formula, case, theory, remark, thermochemical threshold at 0 K [eV]
gas-phase dissociative electron attachment e⁻ + iPrCp → C8H10 (SMILES CC(C)C1=CC=C[C]1) + H⁻, parent molecule: isopropylcyclopentadienyl radical, CCSD(T)//ωB97X-D3(BJ), not checked against measurements, 4.12
the gas-phase dissociative ionization e⁻ + TiCpBr2 → TiCpBr⁺ + Br + 2 e⁻, -, r2SCAN-D4//ωB97X-D3(BJ), not checked against measurements, 10.68
gas-phase dissociative electron attachment e⁻ + SiMe3(nPr) → SiMe3 + nPr⁻, -, PBE0-D3(BJ)//ωB97X-D3(BJ), not checked against measurements, 3.79
the gas-phase dissociative ionization e⁻ + GeHMeCl → GeHMe⁺ + Cl + 2 e⁻, -, CCSD(T)//ωB97X-D3(BJ), not checked against measurements, 11.50